crystal  space group  case  theory  remark  result
AsOF  No. 166  -  PBEsol  -  theoretical E_g^dir 3.095 eV
MgHgBeSe3  No. 44  -  PET-OMat-S (machine-learned potential)  -  VRH shear modulus G 19.85 GPa; isotropic Young's modulus in the Voigt–Reuss–Hill (VRH) scheme 52.76 GPa; ν_VRH 0.329; aggregate compressional wave velocity V_P 3.833 km s⁻¹; polycrystalline transverse sound velocity 1.934 km s⁻¹; Debye characteristic temperature from elastic data 222.1 K
CaP2O6  No. 12  -  DD-RSH-CAM+SOC  -  theoretical electronic band gap 9.8 eV
ZnAuCd2Ba  No. 107  -  r2SCAN  -  ρ_ph(300 K) in the ab plane 27.42 μΩ·cm; ρ_c (phonon-limited, 300 K) 34.73 μΩ·cm; λ 0.696; mean free path of electrons at 300 K 5.116 nm
In4AlAs5  R3m  -  PET-OMAD-S (machine-learned potential)  without LO-TO splitting  top zone-centre optical mode 347 cm-1
TiSn3Se8  P2/m  +1.2% uniaxial strain along [100]  rVV10  without LO-TO splitting  top zone-centre optical mode 239 cm-1
AgPdSrBa  No. 38  -  PBEsol  -  ν_VRH 0.293; aggregate compressional wave velocity V_P 2.988 km s⁻¹; polycrystalline transverse sound velocity 1.618 km s⁻¹; Debye characteristic temperature from elastic data 173.5 K
TiTaSi4  No. 22  -  HSE06  -  theoretical electronic band gap 0.0 eV